PET-OMat-S (machine-learned potential) run on (11-20)-oriented MgZn4S5 surface (space group R3m), 7.8 Å film finished: surface formation energy = 0.4 J/m2
PBEsol+D3(BJ) run on half-Heusler lithium zinc antimonide finished: CBM effective mass = 0.29 mₑ